Computed values

DFT (r2SCAN) gives trigonal ordered Sn0.375Si0.625 in #156 a lattice parameter a of 4.096 Å and a unit-cell parameter c of 13.80 Å. DFT (r2SCAN) predicts that SrPdIn in Pnma has a lattice parameter a of 7.614 Å, a b-axis lattice constant of 4.578 Å, a unit-cell parameter c of 8.564 Å, a ρ of 6.873 g/cm3, an average nearest-neighbor distance of 2.947 Å and a shortest interatomic distance of 2.826 Å. hybrid DFT (HSE06) predicts that BaMgF4 in Cmcm has a lattice parameter a of 4.172 Å, a b-axis lattice constant of 14.55 Å and a unit-cell parameter c of 5.759 Å. DFT (r2SCAN) predicts that Pb substituting for Cu (site 1 of 2) in Cu3SbS4 in Pmn21 (1 in 12) has a lattice parameter a of 7.708 Å, a b-axis lattice constant of 6.602 Å, a unit-cell parameter c of 6.375 Å, a doped-site bond distance d_avg, averaged over the 4 nearest neighbours of 2.818 Å and a change in average atomic volume of 4.771 %.